DFT results

- hydroxylated (101) face of α-cristobalite SiO2 with 4.9 OH nm⁻² present as single silanols, band of the O-H stretch of weakly hydrogen-bonded OH bonded to Si (the lower in wavenumber of 2 such; one mode per cell) at the reacting site before the step In-O-H* + HfCl4 → In-O-HfCl3* + HCl (earlier: InMe3 binds at O-H and loses Me as CH4, then H2O replaces the grafted group's Me with OH, releasing CH4 (twice)), 1.6 nm² supercell: PBEsol (remark: not checked against measurements) absolute IR intensity A per cell (E-field perpendicular to the surface) 13 km/mol
- H-terminated Si(110) (apart from the reaction site), band of the bend of SiH bonded to three Si (4 modes per cell) at the reacting site after the step SiH3CH3(g) → SiH3* + CH3* (at two bonded surface atoms (bare Si and bare Si)), 1.3 nm² supercell: r2SCAN+rVV10 (remark: not checked against measurements; the product may have lower forms) absolute IR intensity A per cell (E-field perpendicular to the surface) 2.9 km/mol
- OH-terminated α-Al2O3(0001) with 15.3 bridging OH nm⁻², band of the O-H stretch of hydrogen-bonded OH bonded to two Al (one mode per cell) at the reacting site after the step O-SiMe3* + Al2Me6 → O-Al2Me5* + SiMe4 (earlier: SiMe3(NMe2) binds at O-H and loses NMe2 as HNMe2), 1.4 nm² supercell: rev-vdW-DF2 (remark: not checked against measurements; the product may have lower forms) absolute IR intensity A per cell (E-field perpendicular to the surface) 180 km/mol
- hydroxylated monoclinic HfO2(-111), with 2.3 terminal OH and 2.3 bridging OH per nm², band of the antisymmetric deformation of CH3 bonded to Al (2 modes per cell) at the reacting site after the step O-H* + AlMe3 → O-AlMe2* + CH4, 1.3 nm² cell: rev-vdW-DF2 (remark: not checked against measurements; the product may have lower forms) absolute IR intensity A per cell (E-field perpendicular to the surface) 0.5 km/mol
- (0001)-oriented β-Si3N4 with 6.0 NH2 and 6.0 NH surface species per nm², band of the C-C stretch of CH3 bonded to C (mixed with the N-C stretch of CH3 bonded to N; one mode per cell) at the reacting site after the step N-Hf(NH2)(NEtMe)2* + NH3 → N-Hf(NH2)2(NEtMe)* + HNEtMe (earlier: Hf(NEtMe)4 binds at N-H and loses NEtMe as HNEtMe, then NH3 replaces the grafted group's NEtMe with NH2, releasing HNEtMe), 1.5 nm² supercell: PBEsol (remark: not checked against measurements; the product may have lower forms; rough, from few k-points) absolute IR intensity A per cell (E ∥ surface, both directions summed) 41 km/mol
- a-InGaZnO4 (6.9 OH/nm²), band of the O-H stretch of weakly hydrogen-bonded OH bonded to Ga and In (one mode per cell) at the reacting site after the step O-H* + Si2Cl6 → O-Si(SiCl3)Cl2* + HCl (SiCl3 = trichlorosilyl), 1.2 nm² supercell: PBEsol (remark: not checked against measurements; one small patch, and a learned potential made the glass; the product may have lower forms) absolute IR intensity A per cell (E-field perpendicular to the surface) 42 km/mol
- bare (110)-oriented W, band of the C-C stretch of CH3 bonded to C (mixed with the wag of CH2 bonded to C and Ru; rock of CH2 bonded to C and Ru; the higher in wavenumber of 2 such; one mode per cell) at the reacting site after the step Ru(dmbd)(CO)3 → Ru(dmbd)(CO)2* + CO* (dmbd = 2,3-dimethylbutadiene), 1.1 nm² supercell: rev-vdW-DF2 (remark: not checked against measurements; the product may have lower forms) absolute IR intensity A per cell (E-field perpendicular to the surface) 0.0 km/mol
- bare Ru(0001), band of the C-C stretch of CH3 bonded to C (mixed with the rock of CH3 bonded to C; skeletal bend at S bonded to C and three Ru; one mode per cell) at the reacting site after the step EtSH → SEt* + H* (EtSH dissociates at a bond to H), 1.0 nm² cell: PBEsol (remark: not checked against measurements; the product may have lower forms) absolute IR intensity A per cell (E-field perpendicular to the surface) 0.7 km/mol
- Si0.5Ge0.5(100) with every dimer's Si capped by OH and its Ge by H, the OH groups on alternate sides of the row, band of the antisymmetric Hf-N stretch of N bonded to two C and Hf (mixed with the rock of CH3 bonded to N; symmetric N-C stretch of CH3 bonded to N; 2 modes per cell) at the reacting site after the step O-H* + Hf(NMe2)4 → O-Hf(NMe2)3* + HNMe2, 1.2 nm² supercell: r2SCAN+rVV10 (remark: not checked against measurements; one random arrangement of the alloy; the product may have lower forms) absolute IR intensity A per cell (E-field perpendicular to the surface) 5.6 km/mol
- (0001) face of 4H-SiC with each surface silicon capped by a single hydrogen atom, band of the antisymmetric deformation of CH3 bonded to N (mixed with the umbrella of CH3 bonded to N; 12 modes per cell) at the reacting site after the step Si-H* + Hf(NMe2)4 → Si-Hf(NMe2)3* + HNMe2, 1.0 nm² supercell: r2SCAN+rVV10 (remark: not checked against measurements; the product may have lower forms) absolute IR intensity A per cell (E-field perpendicular to the surface) 20 km/mol
- pristine Ge(001)(2×1), band of the Ge-B stretch of BH2 bonded to two Ge (mixed with the skeletal bend at GeH bonded to B and two Ge; the higher in wavenumber of 2 such; one mode per cell) at the reacting site after the step BH3(g) → BH2* + H* (at the two atoms of one dimer (bare Ge and bare Ge)), 2.6 nm² supercell: PBEsol (remark: not checked against measurements; other bonds also changed, which the equation doesn't show; the product may have lower forms) absolute IR intensity A per cell (E-field perpendicular to the surface) 0.9 km/mol
- bare (110)-oriented Mo, band of the symmetric stretch of H bonded to Mo and Si (mixed with the antisymmetric stretch of H bonded to Mo and Si; one mode per cell) at the reacting site before the step SiH2* → SiH* + H* (earlier: SiH4 dissociates at its bond to H, then the fragment gives H to the face), 1.1 nm² supercell: r2SCAN+rVV10 (remark: not checked against measurements) absolute IR intensity A per cell (E-field perpendicular to the surface) 8.9 km/mol
- hexagonal-phase La2O3(0001), bare, band of the La-O stretch of O bonded to Hf and two La (mixed with the Hf-Cl stretch of Cl bonded to Hf; one mode per cell) at the reacting site after the step HfCl4 → HfCl3* + Cl*, 1.2 nm² supercell: PBEsol (remark: not checked against measurements; other bonds also changed, which the equation doesn't show; the product may have lower forms; less sure, as it couples to atoms that were held; rough, from few k-points) absolute IR intensity A per cell (E ∥ surface, both directions summed) 50 km/mol